First-principles data

[GGA-PBEsol] Sc4Ga3N7 (R3m, No. 160) (remark: doubtful): static dielectric constant κ = 73.4